Calculated properties

We ran r2SCAN+rVV10 on the etch step (*Si)(*SiH)2SiF + HF(g) + HF(g) → (*Si)(*SiH)SiF2 + *SiH2 + HF(g) (HF breaking the Si-Si chain bond, with a second HF as the proton's relay) on Si(110), with one H on each top Si atom (1.25 nm² cell) and found that its lower limit of the transition-state imaginary vibrational frequency is 1220 1/cm. When the reaction O-Hf(NEtMe)3* + MeOH → O-Hf(NEtMe)2(OMe)* + HNEtMe (co-reactant's ligand exchange; following O-H* + Hf(NEtMe)4 → O-Hf(NEtMe)3* + HNEtMe; the grafted Hf is bonded to one O and one OH of the surface) on low-cristobalite SiO2(101) with 4.9 single silanol groups per square nanometre (in-plane supercell area 1.63 nm²) is calculated with r2SCAN+rVV10, the lower limit of the transition-state imaginary frequency is 571 1/cm.